According to r²SCAN, PbAg2GeO4 (space group I222) has a formation energy from the elements of -1.04 eV per atom.